Computed values

BeZnGe₂As₄ in I4̄, holes in the valence band / r²SCAN + SOC (remark: The undoped crystal's own electrons and holes change the coefficient by 10 μV/K or more up to 10¹⁸ per cm³ at 900 K, and the second set's often at heavier doping and lower temperature too. Those values hang on the gap, and on giving electrons and holes the same relaxation time. r2SCAN usually makes a gap too narrow. HSE06 gives these bands a gap of 1.20 eV) / highest power factor over relaxation time (with a coefficient of at least 100 microvolt per K, 300 K) 6.8 ×10¹⁰ W/(m K² s) / highest power factor over relaxation time (with a coefficient of at least 100 microvolt per K, 600 K) 29 ×10¹⁰ W/(m K² s)
ZnSnP₂ in P4̄m2 / r2SCAN / electron Frohlich coupling 0.129 / electron polaron binding 5.3 meV / electron polaron mass 0.18 m_e / hole Frohlich coupling 0.181 / hole polaron binding 7.4 meV / mean longitudinal polar phonon 41 meV